DFT results

r2SCAN+rVV10 predicts that the 2D heterostructure W0.25Mo0.75Se2/ZrSSe has an interlayer adhesion energy of 15.7 meV/Å², a separation between the two sheets of 3.47 Å and an interfacial dipole of -0.0952 eV.

r2SCAN+rVV10 predicts that MoSeTe on WS2 has an interlayer adhesion energy of 17.7 meV/Å², a separation between the two sheets of 3.68 Å and an interfacial dipole of -0.0857 eV.

r2SCAN+rVV10 predicts that BiITe on Mo0.75W0.25Te2 has an interlayer adhesion energy of 14.1 meV/Å², a separation between the two sheets of 3.78 Å and an interfacial dipole of 0.0302 eV.

r2SCAN+rVV10 predicts that the 2D heterostructure LaOBr/MoSe2 has an interlayer adhesion energy of 12.7 meV/Å², a separation between the two sheets of 3.53 Å and an interfacial dipole of -0.0857 eV.

r2SCAN+rVV10 predicts that the 2D heterostructure PbO/SbI3 has an interlayer adhesion energy of 9.73 meV/Å², a separation between the two sheets of 3.77 Å and an interfacial dipole of -0.120 eV.

r2SCAN+rVV10 predicts that WSi2N4 on SnS has an interlayer adhesion energy of 17.8 meV/Å², a separation between the two sheets of 3.44 Å and an interfacial dipole of -0.224 eV.

r2SCAN+rVV10 gives GeI2 on In2Se3-up an interlayer adhesion energy of 11.4 meV/Å², a separation between the two sheets of 3.63 Å and an interfacial dipole of -0.138 eV.

r2SCAN+rVV10 predicts that the 2D heterostructure Ca(OH)2/WSe2 has an interlayer adhesion energy of 13.6 meV/Å², a separation between the two sheets of 2.46 Å and an interfacial dipole of -0.139 eV.